Computed values

reaction [CH3][N]1[Si]2[N]([CH3])[C]12[CH3]* → cyclo[C(CH3)N(CH3)SiN(CH3)]* on Ru(10-11) by harmonic transition-state theory on rev-vdW-DF2 (remark: this method missed its lab check on barriers; a bond is so stretched that an adsorbate may be little more than its pieces; the barrier may be far too high, as the path may not begin at the reactant's lowest pose; further bonds break past the saddle) → lg(k_fwd/s⁻¹) at 200 °C 7.4, lg(k_fwd/s⁻¹) at 300 °C 8.4, lg(k_fwd/s⁻¹) at 400 °C 9.2
reaction Mo((CH3)3CN)2(N(CH3)2)2* → Mo((CH3)3CN)(N(CH3)2)2* + (CH3)3CN* on Mo(110) precovered with 1.1 (CH3)3CN per nm², periodic surface cell of 1.75 square nanometres by harmonic transition-state theory on optB88-vdW//rev-vdW-DF2 (remark: the same calculation in rev-vdW-DF2 missed its lab check on clean surfaces' barriers; an adsorbed state may be short-lived; only an estimate, as no saddle converged; may be too fast, as any rise to the separated fragments isn't counted) → lg(k_fwd/s⁻¹) at 200 °C 7.6, lg(k_fwd/s⁻¹) at 300 °C 8.7, lg(k_fwd/s⁻¹) at 400 °C 9.4
the reaction N2H4* + F* → NH2NH* + HF* on Rh(111) by harmonic transition-state theory on r2SCAN+rVV10//rev-vdW-DF2 (remark: the same calculation in rev-vdW-DF2 missed its lab check on barriers; a lower minimum lies just before the saddle; the slab's lower magnetic state isn't used) → log₁₀(k_1/s⁻¹), forward step, per site with θ = 1 for each adsorbed reactant, T = 200 °C 11.3, log₁₀(k_1/s⁻¹), forward step, per site with θ = 1 for each adsorbed reactant, T = 300 °C 11.6, log₁₀(k_1/s⁻¹), forward step, per site with θ = 1 for each adsorbed reactant, T = 400 °C 11.7